Simulation summary

Within RPBE//rev-vdW-DF2, the reaction CH2CHCH* + O* → CH2CHC* + OH* on Ir(111) is found to have an ETS − EIS, with the reactants adsorbed separately as the initial state of 1.33 eV.